Calculated properties

## SiOₓ glass (x = 1.75, simulated as Si40O70), one H2O molecule, at one cell's bottleneck, in a ring of 10 Si and 9 O atoms, centred 2.03 Å from the nearest atom of the undisturbed glass, closest contact H to O 1.68 Å, at the transition state
r²SCAN+rVV10 results
remark: the glass is a bond-switching model
harmonic wavenumber of the guest with the glass held still (7th highest mode): 260 cm-1
harmonic wavenumber of the guest with the glass held still (8th highest mode): 190 cm-1

## crystalline MnCl2 in R-3m, etch reaction MnCl2(s) + CH3COOH(g) → MnCl(CH3COO)(g) + HCl(g)
r²SCAN+rVV10 results
overall reaction energy per atom removed: 2.45 eV

## Si(110), with one H on each top Si atom, after replacing 0.8 H per nm² by I, reaction H(surface) + 1/2 I2(g) → I(surface) + 1/2 H2(g), 1.25 nm² cell
r²SCAN+rVV10 results
remark: this method missed its lab check on metals
mean reaction energy (from zero up to this coverage): -0.93 eV

## amorphous InGaZnO4 surface with 6.9 OH groups per nm², band of the bend of OH bonded to Ga (mixed with the bend of OH bonded to two Zn; one mode per cell) at the reacting site before the step O-AlCl2* + H2O → O-AlCl(OH)* + HCl (earlier: AlCl3 monomer binds at O-H and loses Cl as HCl), 1.2 nm² cell
PBEsol results
remark: not checked against measurements; one small patch, and a learned potential made the glass
infrared intensity (per cell, field normal to the surface): 2.6 km/mol